[r2SCAN + SOC] CaMgTe2O6 (space group C2/c): spin splitting of the valence band = 0.00 meV, valence-band spin-splitting coefficient α = 0.00 eV Å, conduction band spin-splitting energy = 0.00 meV, linear spin-splitting coefficient of the conduction band = 0.00 eV Å
[r2SCAN + SOC] ZnSe3O9 (space group Cc): spin splitting of the valence band = 7 meV, conduction band spin-splitting energy = 27 meV, linear spin-splitting coefficient of the conduction band = 0.18 eV Å
[r2SCAN + SOC] Cu5PSe4Cl2 (space group Amm2): spin splitting of the valence band = 8 meV, valence-band spin-splitting coefficient α = 0.08 eV Å, conduction band spin-splitting energy = 0.00 meV, linear spin-splitting coefficient of the conduction band = 0.06 eV Å
[r2SCAN + SOC] IrTeI (space group P21/m): spin splitting of the valence band = 0.00 meV, valence-band spin-splitting coefficient α = 0.00 eV Å, conduction band spin-splitting energy = 0.00 meV, linear spin-splitting coefficient of the conduction band = 0.00 eV Å
[r2SCAN + SOC] Bi2ZnK3Cs (space group P6_3/mmc): spin splitting of the valence band = 0.00 meV, valence-band spin-splitting coefficient α = 0.00 eV Å, conduction band spin-splitting energy = 0.00 meV, linear spin-splitting coefficient of the conduction band = 0.00 eV Å
[r2SCAN + SOC] C7H5BrO2 (space group P2_1/c): spin splitting of the valence band = 0.00 meV, valence-band spin-splitting coefficient α = 0.00 eV Å, conduction band spin-splitting energy = 0.00 meV, linear spin-splitting coefficient of the conduction band = 0.00 eV Å
[r2SCAN + SOC] GaIn2TlCl6 (space group R3): spin splitting of the valence band = 1 meV, conduction band spin-splitting energy = 10 meV, linear spin-splitting coefficient of the conduction band = 0.14 eV Å
[r2SCAN + SOC] Mg2ScO5B (space group Pbam): spin splitting of the valence band = 0.00 meV, valence-band spin-splitting coefficient α = 0.00 eV Å, conduction band spin-splitting energy = 0.00 meV, linear spin-splitting coefficient of the conduction band = 0.00 eV Å
[r2SCAN + SOC] SrLaAgTeS2 (space group Cmcm): spin splitting of the valence band = 0.00 meV, valence-band spin-splitting coefficient α = 0.00 eV Å, conduction band spin-splitting energy = 0.00 meV, linear spin-splitting coefficient of the conduction band = 0.00 eV Å
[r2SCAN + SOC] Y3SbO7 (space group Cmcm): spin splitting of the valence band = 0.00 meV, valence-band spin-splitting coefficient α = 0.00 eV Å, conduction band spin-splitting energy = 0.00 meV, linear spin-splitting coefficient of the conduction band = 0.00 eV Å
[r2SCAN + SOC] InTl2KCl6 (space group R-3): spin splitting of the valence band = 0.00 meV, valence-band spin-splitting coefficient α = 0.00 eV Å, conduction band spin-splitting energy = 0.00 meV, linear spin-splitting coefficient of the conduction band = 0.00 eV Å
[r2SCAN + SOC] Rh5FrS8 (space group C2/m): spin splitting of the valence band = 0.00 meV, valence-band spin-splitting coefficient α = 0.00 eV Å, conduction band spin-splitting energy = 0.00 meV, linear spin-splitting coefficient of the conduction band = 0.00 eV Å
[r2SCAN + SOC] AgAcSrS3 (space group Cmcm): spin splitting of the valence band = 0.00 meV, valence-band spin-splitting coefficient α = 0.00 eV Å, conduction band spin-splitting energy = 0.00 meV, linear spin-splitting coefficient of the conduction band = 0.00 eV Å
[r2SCAN + SOC] PON3H6 (space group P21/c): spin splitting of the valence band = 0.00 meV, valence-band spin-splitting coefficient α = 0.00 eV Å, conduction band spin-splitting energy = 0.00 meV, linear spin-splitting coefficient of the conduction band = 0.00 eV Å
[r2SCAN + SOC] fluorite-type strontium chloride: spin splitting of the valence band = 0.00 meV, valence-band spin-splitting coefficient α = 0.00 eV Å, conduction band spin-splitting energy = 0.00 meV, linear spin-splitting coefficient of the conduction band = 0.00 eV Å
[r2SCAN + SOC] InPdRbF6 (space group C2): spin splitting of the valence band = 0.00 meV, conduction band spin-splitting energy = 2 meV
[r2SCAN + SOC] In2CdMgCl6 (space group P4mm): spin splitting of the valence band = 0.00 meV, conduction band spin-splitting energy = 0.00 meV
[r2SCAN + SOC] Cs2ThAt6 (space group Fm-3m): spin splitting of the valence band = 0.00 meV, valence-band spin-splitting coefficient α = 0.00 eV Å, conduction band spin-splitting energy = 0.00 meV, linear spin-splitting coefficient of the conduction band = 0.00 eV Å
[r2SCAN + SOC] C8H5F (space group P21): spin splitting of the valence band = 0.00 meV, conduction band spin-splitting energy = 0.00 meV
[r2SCAN + SOC] MgPH (space group C2): spin splitting of the valence band = 3 meV, conduction band spin-splitting energy = 0.00 meV
[r2SCAN + SOC] K2CsF3 (space group P-3m1): spin splitting of the valence band = 0.00 meV, valence-band spin-splitting coefficient α = 0.00 eV Å, conduction band spin-splitting energy = 0.00 meV, linear spin-splitting coefficient of the conduction band = 0.00 eV Å
[r2SCAN + SOC] InMgLiO3 (space group Imm2): spin splitting of the valence band = 0.00 meV, conduction band spin-splitting energy = 0.00 meV
[r2SCAN + SOC] PbCuScSe2S (space group Cmcm): spin splitting of the valence band = 0.00 meV, valence-band spin-splitting coefficient α = 0.00 eV Å, conduction band spin-splitting energy = 0.00 meV, linear spin-splitting coefficient of the conduction band = 0.00 eV Å
[r2SCAN + SOC] TlLiO (space group R-3m): spin splitting of the valence band = 0.00 meV, valence-band spin-splitting coefficient α = 0.00 eV Å, conduction band spin-splitting energy = 0.00 meV, linear spin-splitting coefficient of the conduction band = 0.00 eV Å
[r2SCAN + SOC] rutile HfO2 (space group P42/mnm): spin splitting of the valence band = 0.00 meV, valence-band spin-splitting coefficient α = 0.00 eV Å, conduction band spin-splitting energy = 0.00 meV, linear spin-splitting coefficient of the conduction band = 0.00 eV Å
[r2SCAN + SOC] C21H16NOP (space group P-1): spin splitting of the valence band = 0.00 meV, valence-band spin-splitting coefficient α = 0.00 eV Å, conduction band spin-splitting energy = 0.00 meV, linear spin-splitting coefficient of the conduction band = 0.00 eV Å
[r2SCAN + SOC] BaTi3Nb4O17 (space group Cmcm): spin splitting of the valence band = 0.00 meV, valence-band spin-splitting coefficient α = 0.00 eV Å, conduction band spin-splitting energy = 0.00 meV, linear spin-splitting coefficient of the conduction band = 0.00 eV Å
[r2SCAN + SOC] WLu2O6 (space group C2/c): spin splitting of the valence band = 0.00 meV, valence-band spin-splitting coefficient α = 0.00 eV Å, conduction band spin-splitting energy = 0.00 meV, linear spin-splitting coefficient of the conduction band = 0.00 eV Å
[r2SCAN + SOC] Li2RbBr3 (space group Immm): spin splitting of the valence band = 0.00 meV, valence-band spin-splitting coefficient α = 0.00 eV Å, conduction band spin-splitting energy = 0.00 meV, linear spin-splitting coefficient of the conduction band = 0.00 eV Å
[r2SCAN + SOC] BaZnV2O7 (space group P21/c): spin splitting of the valence band = 0.00 meV, valence-band spin-splitting coefficient α = 0.00 eV Å, conduction band spin-splitting energy = 0.00 meV, linear spin-splitting coefficient of the conduction band = 0.00 eV Å
[r2SCAN + SOC] BaSc2Se4 (space group Pnma): spin splitting of the valence band = 0.00 meV, valence-band spin-splitting coefficient α = 0.00 eV Å, conduction band spin-splitting energy = 0.00 meV, linear spin-splitting coefficient of the conduction band = 0.00 eV Å
[r2SCAN + SOC] BeTlRbCl4 (space group P2_1/m): spin splitting of the valence band = 0.00 meV, valence-band spin-splitting coefficient α = 0.00 eV Å, conduction band spin-splitting energy = 0.00 meV, linear spin-splitting coefficient of the conduction band = 0.00 eV Å